Computed values

We ran PBEsol on HSE06 geometries on interstitial H (charge -1; 5.2 Å into the amorphous HfO2 from the interface; nearest its centre are H at 0.0 Å, Hf at 2.0 Å and Hf at 2.1 Å) in a stack of amorphous HfO2 on amorphous SiO2 (remark: atoms' shifts narrowly missed their lab check; one small model of the interface; includes a wider rearrangement of the stack) and found that its defect-induced Hf 4f BE shift in the initial-state approximation (one atom, 2.0 Å from the defect center) is -0.12 eV, its defect-induced Hf 4f BE shift in the initial-state approximation (one atom, 2.1 Å from the defect center) is -0.29 eV, its defect-induced Hf 4f BE shift in the initial-state approximation (one atom, 2.2 Å from the defect center) is -0.08 eV, its defect-induced O 1s BE shift in the initial-state approximation (one atom, 2.2 Å from the defect center) is -0.17 eV, its defect-induced ΔE_B(O 1s) (initial state, one atom 2.3 Å from the defect center, lower of 2 distinct values there) is -0.47 eV and its defect-induced chemical shift of the oxygen 1s binding energy (initial state, one atom, higher-valued of 2 environments at 2.3 Å from the defect centre) is -0.26 eV.